Simulation summary

Compound, Symmetry, System, Functional, Remark, Result, measured
Bi4NO4I, C2/m, -, DFT-PBEsol, -, directionally averaged hole effective mass (harmonic mean) 1.026 mₑ, -
Ga3P2As, No. 156, +1.8% shear strain between [1-100] and [0001], PW91, -, directionally averaged hole effective mass (harmonic mean) 0.172 mₑ, -
AlGaInN3, No. 36, -, DFT-PBEsol, doubtful, directionally averaged hole effective mass (harmonic mean) 0.513 mₑ, -
fluorite titanium(IV) oxide, -, -, DFT-PBEsol, -, directionally averaged hole effective mass (harmonic mean) 0.578 mₑ, "TiO2 (anatase, I41/amd): hole mass 0.8 m_e (298 K)"
CsRbLi4I6, C2/m, -, DFT-PBE, -, directionally averaged hole effective mass (harmonic mean) 0.769 mₑ, -
ordered Sn0.5Ge0.5Se, -, 2D form, rev-vdW-DF2, -, directionally averaged hole effective mass (harmonic mean) 0.291 mₑ, -
InLiCs2Cl4, No. 99, -, DFT-PBEsol, -, directionally averaged hole effective mass (harmonic mean) 2.871 mₑ, -
ordered Sn0.5Si0.5O2, No. 3, +1.5% uniaxial strain along [100], DFT-r2SCAN, -, directionally averaged hole effective mass (harmonic mean) 5.655 mₑ, -
LuVS4, I41/amd, "-3% uniaxial strain along [110], other dimensions held", DFT-r2SCAN, -, directionally averaged hole effective mass (harmonic mean) 1.155 mₑ; ΔE vs. the undeformed cell 5.843 meV per atom; applied uniaxial stress (σ > 0 for tension) -2.487 GPa, -
NbTaO5, No. 11, +3.38% shear strain between [010] and [100], DFT-PBEsol, -, directionally averaged hole effective mass (harmonic mean) 2.274 mₑ, -
Ti4CaSrPb2O12, No. 139, -, PBE+U, doubtful, directionally averaged hole effective mass (harmonic mean) 1.364 mₑ, -
K2GeAs2, Ibam, -, DFT-PBE, -, directionally averaged hole effective mass (harmonic mean) 0.973 mₑ, -
LaCaNa3Se4, No. 215, -, DFT-PBEsol, -, directionally averaged hole effective mass (harmonic mean) 1.351 mₑ; Hill-averaged shear modulus GH 7.12 GPa; VRH-averaged elastic modulus E 19.96 GPa; single-crystal elastic constant C11 44.79 GPa; single-crystal elastic constant C12 28.40 GPa, -
InGaS2, P63mc, -, r2SCAN+rVV10, -, directionally averaged hole effective mass (harmonic mean) 0.394 mₑ, -
ordered Mg0.2Zn0.8O, No. 166, -, DFT-r2SCAN, doubtful, directionally averaged hole effective mass (harmonic mean) 1.111 mₑ, -
ordered Sn0.75Ge0.25O2, No. 12, "-2.4% uniaxial strain along [010], other dimensions held", DFT-PBE, -, directionally averaged hole effective mass (harmonic mean) 1.548 mₑ, -
AlAuAsI, No. 160, -, PBEsol+D3(BJ), -, directionally averaged hole effective mass (harmonic mean) 0.250 mₑ, -
Zn3Hg2S4Se, No. 160, -, DFT-PBE, -, directionally averaged hole effective mass (harmonic mean) 0.276 mₑ, -
Ti2ZrBa3O9, No. 25, -, PW91, doubtful, directionally averaged hole effective mass (harmonic mean) 1.253 mₑ, -
Na3AgO2, No. 166, -, AM05, doubtful, directionally averaged hole effective mass (harmonic mean) 2.886 mₑ, -
LaYTe3, P3m1, -, SCAN, -, directionally averaged hole effective mass (harmonic mean) 0.251 mₑ, -
WMo3S8, Imm2, -2% biaxial strain in the (010) plane, GFN1-xTB (tight binding), -, directionally averaged hole effective mass (harmonic mean) 1.288 mₑ, -
PbGeO2, No. 36, -, DFT (LDA), doubtful, directionally averaged hole effective mass (harmonic mean) 1.970 mₑ, -
monoclinic HfO2, P21/c, +1.5% biaxial strain in the (001) plane, DFT-PBEsol, doubtful, directionally averaged hole effective mass (harmonic mean) 2.463 mₑ, -
C, Fd-3m, "-3% biaxial strain in the (001) plane, other dimensions held", DFT-PBEsol, -, directionally averaged hole effective mass (harmonic mean) 0.326 mₑ; ΔE vs. the undeformed cell 41.12 meV per atom; ⟨σ∥⟩ (tension positive) -41.02 GPa, "unstrained C (diamond, Fd-3m): hole mass 0.75 m_e (298 K)"
PtZr3S8, No. 166, -1% biaxial strain in the (11-20) plane, DFT-PBE, -, directionally averaged hole effective mass (harmonic mean) 0.624 mₑ; ΔE vs. the undeformed cell 1.266 meV per atom; ⟨σ∥⟩ (tension positive) -0.824 GPa, -
InGaZnO4, R3m, "+1.5% biaxial strain in the (0001) plane, other dimensions held", DFT-r2SCAN, -, directionally averaged hole effective mass (harmonic mean) 1.147 mₑ, -
Zn2Ca3O5, No. 166, -, DFT-PBEsol, -, directionally averaged hole effective mass (harmonic mean) 0.870 mₑ, -
low quartz (silicon(IV) oxide), -, -0.75% biaxial strain in the (0001) plane, DFT-r2SCAN, doubtful, directionally averaged hole effective mass (harmonic mean) 3.382 mₑ, -
Pb2Cs2Cl5Br, No. 65, -, DFT-PBEsol, -, directionally averaged hole effective mass (harmonic mean) 0.197 mₑ, -
TiZrCa2O6, No. 123, -, PBE+D2, doubtful, directionally averaged hole effective mass (harmonic mean) 1.328 mₑ, -
cubic strontium titanium trioxide, -, -0.75% biaxial strain in the (001) plane, DFT (LDA), doubtful, directionally averaged hole effective mass (harmonic mean) 1.107 mₑ, -